{"compound": "PtInSi2", "space_group": "P2/m", "method": "r2SCAN", "ρ [g/cm^3]": 7.79, "formation energy with respect to competing phases [meV/atom]": 94, "cohesion energy [eV/atom]": 4.66, "density of states at the Fermi level [per eV per atom]": 0.26}
{"compound": "monoclinic Bi2ZrO5", "space_group": "P2", "method": "r2SCAN+rVV10", "ρ [g/cm^3]": 8.05, "formation energy with respect to competing phases [meV/atom]": 35, "cohesion energy [eV/atom]": 5.40}
{"compound": "trigonal Hf8Ta4C7N4", "space_group": "P3m1", "method": "r2SCAN", "total magnetic moment per atom [μB per atom]": 0.0}
{"compound": "tetragonal Li2BeCl4", "space_group": "I-42d", "method": "r2SCAN", "ρ [g/cm^3]": 1.98, "formation energy with respect to competing phases [meV/atom]": 22, "cohesion energy [eV/atom]": 3.61}
{"compound": "tetragonal Pd3Ge", "space_group": "I4/mcm", "method": "r2SCAN", "ΔHf [eV/atom]": -0.4}
{"compound": "rhombohedral MgScHfTiO6", "space_group": "R3", "method": "HSE06", "theoretical band gap [eV]": 2.6}
{"compound": "Ni9Sn", "space_group": "P4/mmm", "system": "double counting: fixed, bands: r2scan, kelvin: 600", "method": "r2SCAN+DMFT at 600 K with a fixed double counting, paramagnetic", "band gap of the paramagnetic state from DMFT [eV]": 0.0, "largest PM-state long-lived site magnetic moment along one axis calculated with DMFT [μ_B]": 0.29, "maximum instantaneous local moment along a single axis (DMFT) [μ_B]": 1.03}
{"compound": "Sr2Sc2O5", "space_group": "C2/m", "method": "r2SCAN", "ΔHf [eV/atom]": -3.4}
{"compound": "cubic Ti4CN3", "space_group": "Pm-3m", "system": "(100) facet", "method": "r2SCAN", "surface energy [J/m^2]": 1.5}
{"compound": "trigonal AlGe2N3", "space_group": "P3m1", "method": "r2SCAN", "total magnetic moment per atom [μB per atom]": 0.0}
{"compound": "Mn-cordierite (Mn2Al4Si5O18)", "method": "r2SCAN+U", "B0 [GPa]": 135}
{"compound": "monoclinic Au2SnO4", "space_group": "Pc", "method": "r2SCAN+rVV10", "total magnetic moment per atom [μB per atom]": 0.0}
{"compound": "trigonal W2CuSn", "space_group": "P3", "method": "r2SCAN", "total magnetic moment per atom [μB per atom]": 0.0}
{"compound": "hexagonal NiO", "space_group": "P63/mmc", "method": "r2SCAN+U", "largest altermagnetic splitting between spin-up and spin-down bands [eV]": 0.56, "average altermagnetic spin splitting [eV]": 0.119, "energy by which the lowest altermagnetic ordering is favored over its best non-AM competitor [meV per magnetic atom]": 34.1}
{"compound": "orthorhombic ErMnGa", "space_group": "Pnma", "method": "r2SCAN", "ρ [g/cm^3]": 8.14, "formation energy with respect to competing phases [meV/atom]": 13, "density of states at the Fermi level [per eV per atom]": 0.32}
{"compound": "monoclinic GeIrO4", "space_group": "P2/c", "method": "r2SCAN", "ΔHf [eV/atom]": -1.2}
{"compound": "orthorhombic Ni3MnFe2O8", "space_group": "Imma", "system": "(121) facet", "method": "r2SCAN+U", "surface energy [J/m^2]": 1.7}
{"compound": "rhombohedral Co4NiIr5", "space_group": "R3m", "system": "(0001) facet", "method": "r2SCAN", "surface energy [J/m^2]": 1.9}
{"compound": "AgBiRuO4", "space_group": "P-1", "method": "r2SCAN+rVV10", "ρ [g/cm^3]": 8.82, "formation energy with respect to competing phases [meV/atom]": 51, "cohesion energy [eV/atom]": 4.43, "density of states at the Fermi level [per eV per atom]": 0.15}
{"compound": "tetragonal V5Fe10Ga4Ge", "space_group": "I4/m", "system": "(130) facet", "method": "r2SCAN", "surface energy [J/m^2]": 2.3}
{"compound": "KMgFe(PO4)2", "space_group": "P21/c", "method": "r2SCAN+U", "ρ [g/cm^3]": 3.07, "formation energy with respect to competing phases [meV/atom]": -8}
{"compound": "In2NbO5", "space_group": "Pbcn", "method": "r2SCAN", "volume per atom [A^3/atom]": 14}
{"compound": "tetragonal Fe3Pd4Au", "space_group": "P4/mmm", "method": "r2SCAN", "total magnetic moment per atom [μB per atom]": 1.4}
{"compound": "Zr9C8Sb2", "space_group": "R-3m", "system": "(0001) surface", "method": "r2SCAN", "WF [eV]": 5.0}